First-principles data

formula  symmetry  method  result
MgCd2S3  #36  HSE06  calculated direct band gap 2.94 eV; calculated band gap including spin-orbit coupling 2.92 eV
Ca4MgO5  #79  r2SCAN  calculated direct band gap 4.90 eV
Sr3Ir2O9  #167  HSE06  calculated direct band gap 2.33 eV; density 7.14 g/cm^3; E_hull (compound itself excluded from the hull) 48 meV atom⁻¹
AsTeS2  #1  HSE06  calculated direct band gap 1.79 eV; calculated band gap including spin-orbit coupling 1.59 eV
BaZnO2  #152  HSE06  calculated direct band gap 4.00 eV; density 5.79 g/cm^3; E_hull (compound itself excluded from the hull) -16 meV atom⁻¹
Sc2IrO6  #136  HSE06  calculated direct band gap 1.58 eV
CdSnTeO6  #149  HSE06  calculated direct band gap 3.76 eV; calculated band gap including spin-orbit coupling 3.31 eV; density 6.47 g/cm^3; E_hull (compound itself excluded from the hull) 22 meV atom⁻¹
Ag2TiO3  C2/c  HSE06  calculated direct band gap 2.74 eV; calculated band gap including spin-orbit coupling 2.66 eV; density 6.33 g/cm^3; E_hull (compound itself excluded from the hull) 22 meV atom⁻¹